PET-OMat-S (machine-learned potential) gives the RuNiSi2 (110) surface (P4/mmm, #123) (slab thickness = 4.1 Å) a surface energy γ of 1.08 J/m^2.

PBEsol gives the (110) surface of rutile TiO2 (P42/mnm) (9.7 Å film) a surface energy γ of 0.87 J/m^2. When TiO2 (rutile, P42/mnm) is measured, the mean surface energy is 2.2 J/m² (anhydrous surface).

PET-MAD-S 1.6 (machine-learned potential) gives the HfZrC2 (11-20) surface (R-3m, #166) (slab thickness = 6.6 Å) a surface energy γ of 3.51 J/m^2.

r2SCAN gives the (11-20) surface of InAlN2 (P3m1) (5.0 Å film) a surface energy γ of 1.70 J/m^2.

r2SCAN predicts that the CdHgS2 (11-20) surface (P3m1, #156) (slab thickness = 8.4 Å) (remark: doubtful: it includes the strain energy of another functional's geometry) has a surface energy γ of 0.30 J/m^2.

SevenNet-l3i5 (machine-learned potential) gives the (110) surface of MgZnO2 (P4/mmm) (4.3 Å film) a surface energy γ of 0.70 J/m^2.

PBEsol gives the HfTiMo2Si4 (100) surface (C2/m, #12) (slab thickness = 6.3 Å) a surface energy γ of 2.51 J/m^2.

PBE gives the (11-20) surface of Co2NiSi6 (P-3m1) (7.6 Å film) a surface energy γ of 1.58 J/m^2.

PW91 gives the TiZrC2 (110) surface (P4/mmm, #123) (slab thickness = 15.9 Å) (remark: doubtful: it includes the strain energy of another functional's geometry) a surface energy γ of 1.52 J/m^2.

PET-OMAD-S (machine-learned potential) gives the L12 Ag3Au (111) surface (Pm-3m, #221) (slab thickness = 7.2 Å) a surface energy γ of 1.01 J/m^2.

r2SCAN predicts that the rock-salt tin(II) telluride (110) surface (slab thickness = 9.1 Å) has a surface energy γ of 0.21 J/m^2.

vdW-DF2 gives the PdNiSi2 (010) surface (Pmn2_1, #31) (slab thickness = 16.1 Å) (remark: doubtful: it includes the strain energy of another functional's geometry) a surface energy γ of 1.14 J/m^2.

PBE+D3 gives the (0001) surface of SnO2 (P3221) (10.4 Å film) a surface energy γ of 0.83 J/m^2.

vdW-DF-cx gives the Na2Au (101) surface (I4/mcm, #140) (slab thickness = 6.5 Å) (remark: doubtful: it includes the strain energy of another functional's geometry) a surface energy γ of 0.53 J/m^2.

r2SCAN predicts that the Cd2PI (11-20) surface (P3m1, #156) (slab thickness = 6.5 Å) has a surface energy γ of 0.30 J/m^2.

PET-OMat-S (machine-learned potential) predicts that the Sn2Ge2SeTe3 (010) surface (Cm, #8) (slab thickness = 8.6 Å) has a surface energy γ of 0.18 J/m^2.

rev-vdW-DF2 predicts that a (001) slab of insizwaite (platinum dibismuthide) (slab thickness = 6.7 Å) (remark: doubtful: it includes the strain energy of another functional's geometry) has a surface energy γ of 0.79 J/m^2.

PBE gives the NbTaC2 (110) surface (P4/mmm, #123) (slab thickness = 8.9 Å) a surface energy γ of 1.57 J/m^2.

PBE predicts that the pyrite-type magnesium fluoride (001) surface (slab thickness = 4.9 Å) (remark: doubtful: it includes the strain energy of another functional's geometry) has a surface energy γ of 0.68 J/m^2.

SevenNet-0 (machine-learned potential) gives the (001) surface of Al2Ge2O7 (C2/c) (4.6 Å film) a surface energy γ of 1.30 J/m^2.

PBE predicts that the NaBiSeTe (11-20) surface (R3m, #160) (slab thickness = 6.5 Å) has a surface energy γ of 0.46 J/m^2.

optB88-vdW predicts that the InAg3 (100) surface (I4/mmm, #139) (slab thickness = 8.4 Å) has a surface energy γ of 1.02 J/m^2.

PET-OMat-S (machine-learned potential) gives the (11-20) surface of MgPb (R-3m) (5.3 Å film) a surface energy γ of 0.37 J/m^2.

WC predicts that the gallium(III) phosphide (0001) surface (R-3m, #166) (slab thickness = 12.9 Å) (remark: doubtful: it includes the strain energy of another functional's geometry) has a surface energy γ of 1.51 J/m^2. Measurements on GaP (zinc-blende, F-43m) find a surface energy of 1.9 J/m² ((110) face).

MACE-MPA-0 (machine-learned potential) predicts that the MnNiP (010) surface (Pnma, #62) (slab thickness = 5.2 Å) has a surface energy γ of 1.77 J/m^2.

PBE gives the bismuth(III) selenide (100) surface (Pnma, #62) (slab thickness = 11.7 Å) a surface energy γ of 0.07 J/m^2.

PBEsol predicts that the MnCo2 (0001) surface (P-3m1, #164) (slab thickness = 11.8 Å) (remark: doubtful: it includes the strain energy of another functional's geometry) has a surface energy γ of 2.60 J/m^2.

LDA predicts that the Sc2VN3 (10-10) surface (P-3m1, #164) (slab thickness = 5.2 Å) has a surface energy γ of 2.82 J/m^2.

SevenNet-l3i5 (machine-learned potential) gives the Nb2W2Mo (100) surface (C2/m, #12) (slab thickness = 6.5 Å) a surface energy γ of 2.78 J/m^2.

MACE-MPA-0 (machine-learned potential) predicts that the zirconium titanate (100) surface (Pmn2_1, #31) (slab thickness = 7.8 Å) has a surface energy γ of 0.49 J/m^2.

PW91 predicts that the tin monophosphide (100) surface (I4mm, #107) (slab thickness = 11.5 Å) (remark: doubtful: it includes the strain energy of another functional's geometry) has a surface energy γ of 0.50 J/m^2.

rigid-ion Morse (force field) gives the ilmenite-type magnesium metagermanate (0001) surface (R-3, #148) (slab thickness = 9.2 Å) a surface energy γ of 1.23 J/m^2.